BaSbO3 (space group R-3), gap: HSE06, wavelength: 589, thickness: 500 | r2SCAN+rVV10 with independent particles and HSE06's gap, at 589 nm | refractive index at 589 nm, if that lies below the direct gap 2.65 | birefringence at 589 nm, if that lies below the direct gap 0.023
Au₂BrCl (space group Pmma), gap: HSE06, wavelength: 589, thickness: 500 | r2SCAN+rVV10 with independent particles and HSE06's gap, at 589 nm | refractive index at 589 nm, if that lies below the direct gap 2.49 | birefringence at 589 nm, if that lies below the direct gap 0.233
Zn₂SiO₄-II, gap: HSE06, wavelength: 589, thickness: 500 | r2SCAN with independent particles and HSE06's gap, at 589 nm | refractive index at 589 nm, if that lies below the direct gap 1.75 | birefringence at 589 nm, if that lies below the direct gap 0.015
Cs₂AgSbCl₆ double perovskite, gap: HSE06, wavelength: 589, thickness: 500 | r2SCAN+rVV10 with independent particles and HSE06's gap, at 589 nm | refractive index at 589 nm, if that lies below the direct gap 2.22 | birefringence at 589 nm, if that lies below the direct gap 0.000
Na₃Br₃(ClO₂)₂ (space group C2/m), gap: HSE06, wavelength: 589, thickness: 500 | r2SCAN with independent particles and HSE06's gap, at 589 nm | refractive index at 589 nm, if that lies below the direct gap 1.96 | birefringence at 589 nm, if that lies below the direct gap 0.777
Cs₄ZrTe₃Se (space group Pnma), gap: HSE06, wavelength: 589, thickness: 500 | r2SCAN+rVV10 with independent particles and HSE06's gap, at 589 nm | refractive index at 589 nm, if that lies below the direct gap 2.26 | birefringence at 589 nm, if that lies below the direct gap 0.065
Ca₂NH (space group R3̄m), gap: HSE06, wavelength: 589, thickness: 500 | r2SCAN with independent particles and HSE06's gap, at 589 nm | refractive index at 589 nm, if that lies below the direct gap 2.29 | birefringence at 589 nm, if that lies below the direct gap 0.104
Ge₂P₂Se₆ (space group Pc), gap: HSE06, wavelength: 589, thickness: 500 | r2SCAN+rVV10 with independent particles and HSE06's gap, at 589 nm | refractive index at 589 nm, if that lies below the direct gap 3.31 | birefringence at 589 nm, if that lies below the direct gap 0.240
rock-salt CsF, gap: own, wavelength: 589, thickness: 500 | r2SCAN with independent particles and r2SCAN's gap, at 589 nm | refractive index at 589 nm, if that lies below the direct gap 1.57 | birefringence at 589 nm, if that lies below the direct gap 0.000
SnWO₄ (space group P2₁/c), gap: G0W0, wavelength: 589, thickness: 500 | r2SCAN with independent particles and G0W0's gap, at 589 nm | refractive index at 589 nm, if that lies below the direct gap 2.35 | birefringence at 589 nm, if that lies below the direct gap 0.150
KCu₂TaS₄ (space group P2), gap: own, wavelength: 589, thickness: 500 | r2SCAN+rVV10 with independent particles and r2SCAN+rVV10's gap, at 589 nm | refractive index at 589 nm, if that lies below the direct gap 2.64 | birefringence at 589 nm, if that lies below the direct gap 0.341
Cs₂LiAlCl₆ (space group Fm3̄m), gap: HSE06, wavelength: 589, thickness: 500 | r2SCAN+rVV10 with independent particles and HSE06's gap, at 589 nm | refractive index at 589 nm, if that lies below the direct gap 1.77 | birefringence at 589 nm, if that lies below the direct gap 0.000
Hg₃TiMoO₂F₈ (space group Pc), gap: G0W0, wavelength: 589, thickness: 500 | r2SCAN with independent particles and G0W0's gap, at 589 nm | refractive index at 589 nm, if that lies below the direct gap 1.92 | birefringence at 589 nm, if that lies below the direct gap 0.376
NaCaCuO2 (space group I4mm), gap: HSE06, wavelength: 589, thickness: 500 | r2SCAN with independent particles and HSE06's gap, at 589 nm | refractive index at 589 nm, if that lies below the direct gap 2.07 | birefringence at 589 nm, if that lies below the direct gap 0.011